DFT results

According to r2SCAN meta-GGA, the neutral point defect Ru_Al in TiNb2Ru4Al (R-3m) (32 atoms/cell) has an average outward displacement of the defect's nearest neighbors of 0.096 Å and a maximum host-atom displacement of 0.107 Å.
At the r2SCAN meta-GGA level, the neutral point defect V_Te (site 1 of 7) in ordered ZnSe0.125Te0.875 (P3m1) (48 atoms/cell) shows an average outward displacement of the defect's nearest neighbors of -0.409 Å and a maximum host-atom displacement of 0.861 Å.
At the r2SCAN meta-GGA level, the neutral point defect V_Zr (4-fold site) in MgZr2Rh (P4mm) (32 atoms/cell) shows an average outward displacement of the defect's nearest neighbors of 0.028 Å and a maximum host-atom displacement of 0.166 Å.
At the r2SCAN meta-GGA level, the neutral point defect Ir_V in VIr6Rh (P4/mmm) (32 atoms/cell) shows an average outward displacement of the defect's nearest neighbors of 0.023 Å and a maximum host-atom displacement of 0.031 Å.
At the HSE06 hybrid DFT level, the neutral point defect V_Sr (next to 4 Br and 2 Sb) in Sr4SbBr5 (C2/m) (30 atoms/cell) shows an average outward displacement of the defect's nearest neighbors of 0.009 Å and a maximum host-atom displacement of 1.000 Å.
At the r2SCAN meta-GGA level, the neutral point defect V_O in Ag2HgO4 (I4_1/a) (28 atoms/cell) shows an average outward displacement of the defect's nearest neighbors of -0.177 Å and a maximum host-atom displacement of 0.338 Å.
According to HSE06 hybrid DFT, a neutral B-on-S antisite (site 2 of 4) in CaB2S4 (Cc) (42-atom cell) has an average outward displacement of the defect's nearest neighbors of -0.116 Å and a maximum host-atom displacement of 1.184 Å.
At the r2SCAN meta-GGA level, a neutral Co-on-Au antisite (8-fold site) in CoPdAu2In (P3m1) (30-atom cell) shows an average outward displacement of the defect's nearest neighbors of -0.055 Å and a maximum host-atom displacement of 0.155 Å.
At the r2SCAN meta-GGA level, the neutral point defect Ir_Ga in Sc3Ir2Ga3 (P31m) (24 atoms/cell) shows an average outward displacement of the defect's nearest neighbors of -0.070 Å and a maximum host-atom displacement of 0.236 Å.
At the r2SCAN meta-GGA level, the neutral point defect V_Cd (site 2 of 4) in ordered CdS0.75Se0.25 (Pm) (32 atoms/cell) shows an average outward displacement of the defect's nearest neighbors of -0.065 Å and a maximum host-atom displacement of 0.087 Å.
At the r2SCAN meta-GGA level, a neutral Se vacancy (site 2 of 2) in Pb6S2Se3Te (P-1) (36-atom cell) shows an average outward displacement of the defect's nearest neighbors of -0.149 Å and a maximum host-atom displacement of 0.721 Å.
According to r2SCAN meta-GGA, the neutral point defect V_Cu in Rh4CuZn3 (I4/mmm) (32 atoms/cell) has an average outward displacement of the defect's nearest neighbors of -0.099 Å and a maximum host-atom displacement of 0.145 Å.